Computed values

At the PET-MAD-S 1.6 (machine-learned potential) level, the (10-11) surface of PtAg2 in P-3m1 (11.4 Å film) shows a surface energy of 1.43 J/m2.